{"compound": "monoclinic Al4InGaP4As2", "space_group": "#8", "system": "+3% uniaxial strain along [001]", "method": "MACE-MPA-0 (machine-learned potential)", "E_strained − E_unstrained [meV per atom]": 6.428, "uniaxial stress (+ tensile, − compressive) [GPa]": 3.042}
{"compound": "VNi", "space_group": "Pm-3m", "method": "DFT-PBEsol", "volume [Å³ per atom]": 12}
{"compound": "tetragonal barium copper sulfur fluoride", "space_group": "#129", "method": "GLLB-SC", "theoretical electronic band gap [eV]": 3.1, "experiment": "band gap 3.2 eV (298 K, bulk sample, undoped)"}
{"compound": "monoclinic Sn3ZrS4Se4", "space_group": "#10", "method": "rev-vdW-DF2", "formation enthalpy [eV per atom]": -0.7}
{"compound": "tetragonal CaSnS2", "space_group": "#123", "method": "DFT-PBEsol", "ρ_calc [g/cm³]": 4.001, "mean nearest-neighbour distance [Å]": 2.848, "unit-cell parameter a [Å]": 4.030, "unit-cell edge length c [Å]": 5.696, "shortest Sn–X distance (X any atom) [Å]": 2.848}
{"compound": "monoclinic Ru4NiGe5", "space_group": "#12", "method": "DFT-PBEsol", "volume [Å³ per atom]": 13}
{"compound": "tetragonal Ni6AlSe2", "space_group": "#107", "system": "on the lattice of Ni6AlTe2", "method": "DFT (r2SCAN)", "remark": "doubtful: two programs disagree under PBEsol", "first-shell ⟨d⟩ at the Se site [Å]": 2.476}
{"compound": "hexagonal CrNi3", "space_group": "#194", "method": "DFT-PBEsol", "remark": "not the ground state", "ρ_calc [g/cm³]": 8.922, "mean nearest-neighbour distance [Å]": 2.459, "unit-cell parameter a [Å]": 4.945, "unit-cell edge length c [Å]": 4.009, "average nearest-neighbor distance at the 12-coordinate Ni site [Å]": 2.466}
{"compound": "monoclinic Sr5CaO6", "space_group": "#12", "system": "-2% biaxial strain in the (010) plane", "method": "rigid-ion Morse (force field)", "E_strained − E_unstrained [meV per atom]": 6.416, "average of the two in-plane principal stresses (tension taken as positive) [GPa]": -3.216}
{"compound": "TiAl2", "space_group": "I41/amd", "method": "vdW-DF-cx", "D(E) averaged from about 0.4 eV below to about 0.4 eV above EF [states/eV per atom]": 0.460}
{"compound": "NbNi2", "space_group": "I4/mmm", "method": "hybrid DFT (HSE06)", "min. optical phonon freq. at Γ (imag. as negative) [cm-1]": 176.5}
{"compound": "tetragonal CsMg4SbP2", "space_group": "#123", "method": "DFT (r2SCAN)", "remark": "doubtful: two programs disagree under PBEsol", "hole effective mass (harmonic mean over directions) [m_0]": 1.596}
{"compound": "hexagonal Y3Ni2Zn3", "space_group": "#189", "method": "DFT (r2SCAN)", "volume [Å³ per atom]": 19}
{"compound": "orthorhombic Mn2PdAu3", "space_group": "#65", "method": "DFT (LDA)", "total magnetic moment per atom [Bohr magnetons per atom]": 0.0}
{"compound": "trigonal Cu2SnP2", "space_group": "#164", "method": "PET-MAD-S 1.6 (machine-learned potential)", "volume [Å³ per atom]": 17}
{"compound": "tetragonal calcium titanate perovskite", "system": "+0.75% uniaxial strain along [110]", "method": "hybrid DFT (HSE06)", "unit-cell parameter a [Å]": 5.375, "unit-cell edge length c [Å]": 7.730, "ρ_calc [g/cm³]": 4.044, "mean nearest-neighbour distance [Å]": 2.038, "shortest center-to-vertex distance in the Ca coordination polyhedron [Å]": 2.433, "longest center-to-vertex distance in the Ca coordination polyhedron [Å]": 2.687, "experiment": "unstrained CaTiO3 (perovskite, Pnma): density 4 g/cm³ (approximate); unstrained CaTiO3 (tetragonal I4/mcm): a = 5.498, c = 7.783 Å (high-temperature phase, above 1498 K transition)"}
{"compound": "LaAlOSe2", "space_group": "P4/nmm", "method": "MGGAC", "theoretical electronic band gap [eV]": 2.1}
{"compound": "hexagonal diplatinum silicide", "space_group": "#189", "system": "+2.25% shear strain between [0001] and [1-100]", "method": "DFT-PBEsol", "theoretical electronic band gap [eV]": 0.0}
{"compound": "tetragonal ordered Mg0.2Cd0.4Hg0.4Te", "space_group": "#119", "system": "-1% uniaxial strain along [001]", "method": "DFT-PBEsol", "E_strained − E_unstrained [meV per atom]": 0.236, "uniaxial stress (+ tensile, − compressive) [GPa]": -0.212}
{"compound": "stannite copper cadmium tin sulfide", "space_group": "#121", "system": "-0.5% uniaxial strain along [110]", "method": "DFT (r2SCAN)", "E_strained − E_unstrained [meV per atom]": 0.155, "uniaxial stress (+ tensile, − compressive) [GPa]": -0.395}
{"compound": "hexagonal Hf2InN", "space_group": "#194", "method": "mBEEF", "D(E) averaged from about 0.2 eV below to about 0.2 eV above EF [states/eV per atom]": 0.343}
{"compound": "trigonal Cs2NaMnH6", "space_group": "#164", "system": "spins parallel", "method": "BLYP", "largest atomic spin magnetic moment [μB]": 2.032}
{"compound": "orthorhombic lead(II) oxide", "system": "+2% uniaxial strain along [010]", "method": "r2SCAN+rVV10", "longest center-to-vertex distance in the O coordination polyhedron [Å]": 2.463, "avg. transverse strain εT [%]": -0.319}
{"compound": "tetragonal ordered FeGa0.2Al0.8", "space_group": "#123", "method": "OFR2", "total magnetic moment per atom [Bohr magnetons per atom]": 0.3}
{"compound": "orthorhombic Nb3Mo13", "space_group": "#38", "system": "-2.4% biaxial strain in the (001) plane", "method": "r2SCAN+D3(BJ)", "D(E) averaged from about 0.4 eV below to about 0.4 eV above EF [states/eV per atom]": 0.512, "E_strained − E_unstrained [meV per atom]": 24.86, "average of the two in-plane principal stresses (tension taken as positive) [GPa]": -11.25}
{"compound": "tetragonal PdCoIn4", "space_group": "#123", "method": "MS-PBEl", "formation enthalpy [eV per atom]": -0.2}
{"compound": "orthorhombic C5H3I2N", "space_group": "#42", "system": "at 3 GPa", "method": "DFT (LDA)", "remark": "doubtful", "hole effective mass (harmonic mean over directions) [m_0]": 0.691}
{"compound": "rhombohedral CoIn2SiO6", "space_group": "#146", "method": "hybrid DFT (HSE06)", "theoretical electronic band gap [eV]": 3.0}
{"compound": "BeHgZn8Se6Te4", "space_group": "C2", "method": "DFT (r2SCAN)", "formation enthalpy [eV per atom]": -0.7}
{"compound": "Pb7Se3Te4", "space_group": "R-3m", "method": "vdW-DF2", "remark": "doubtful", "hole effective mass (harmonic mean over directions) [m_0]": 0.129}
{"compound": "trigonal La2Ni3", "space_group": "#164", "method": "MS-B86bl", "formation enthalpy [eV per atom]": -0.2}
{"compound": "hexagonal MnNi6Cd", "space_group": "#187", "method": "DFT (r2SCAN)", "formation enthalpy [eV per atom]": 0.0}